With HSE06, we obtain for NbVRu2 (110) (P4/mmm, tetragonal) (8.2 Å film) an average DOS within approximately ±0.2 eV of the Fermi level of 0.635 states/eV per atom.
Calculations on the (100) face of yttrium nickel borocarbide (YNi2B2C) (I4/mmm, tetragonal) (5.3 Å film) with r2SCAN yield an average DOS within approximately ±0.2 eV of the Fermi level of 0.494 states/eV per atom.
With PBEsol, we obtain for CaAuGa (C2/m, monoclinic) an average DOS within approximately ±0.2 eV of the Fermi level of 0.502 states/eV per atom, a Hill-averaged shear modulus GH of 27.23 GPa, a Young's modulus (Voigt–Reuss–Hill average) of 72.36 GPa, a ν (Hill average) of 0.329, an aggregate compressional wave velocity VP of 3.626 km s⁻¹ and a transverse elastic wave velocity in the polycrystal of 1.832 km s⁻¹.
With vdW-DF-C09, we obtain for Zr4CoAg (P4/mmm) an average DOS within approximately ±0.2 eV of the Fermi level of 0.753 states/eV per atom and a largest on-site spin moment of 0.000 μB.
Calculations on the (110) surface of Sc2Au3Ag (P4mm) (9.9 Å film) with HSEsol yield an average DOS within approximately ±0.2 eV of the Fermi level of 0.439 states/eV per atom.
With PBEsol, we obtain for Hf2Ti2BiSb (100) (I4mm, tetragonal) (7.9 Å film) an average DOS within approximately ±0.2 eV of the Fermi level of 1.232 states/eV per atom.
Calculations on a thin film exposing the (11-20) face of SrCu (about 8 Å thick, with Ag for the outermost Cu) with optB88-vdW yield an average DOS within approximately ±0.2 eV of the Fermi level of 0.569 states/eV per atom.
With r2SCAN, we obtain for CrRh2Te4 (C2/m, monoclinic) an average DOS within approximately ±0.2 eV of the Fermi level of 0.424 states/eV per atom, a spin polarisation near the Fermi level of 25.64 % and a largest on-site spin moment of 3.476 μB.